Calculated properties

Q: What does r2SCAN give for Ti2Sc2O7 [Fd-3m]?
A: The modulus of rigidity is 107 GPa and the Young's modulus (Y) is 275 GPa.

Task: estimate the r2SCAN result for AlSiP3 [Pnma].
Answer: modulus of rigidity 68 GPa and Young's modulus (Y) 164 GPa

Task: estimate the r2SCAN result for GdSeI [Pmmn].
Answer: modulus of rigidity 10 GPa and Young's modulus (Y) 24 GPa

Q: What does r2SCAN give for Zn2Ca [Imma]?
A: The modulus of rigidity is 27 GPa and the Young's modulus (Y) is 70 GPa.

Q: What does r2SCAN give for Mn5Co24 [I-43m]?
A: The modulus of rigidity is 69 GPa and the Young's modulus (Y) is 185 GPa.

Task: estimate the r2SCAN result for Cr5Si3 [I4/mcm].
Answer: modulus of rigidity 124 GPa and Young's modulus (Y) 287 GPa

Task: estimate the r2SCAN result for Ru3V2Si [Cmmm].
Answer: modulus of rigidity 126 GPa and Young's modulus (Y) 326 GPa

Task: estimate the r2SCAN result for Co4Fe5 [I4/mmm].
Answer: modulus of rigidity 110 GPa and Young's modulus (Y) 279 GPa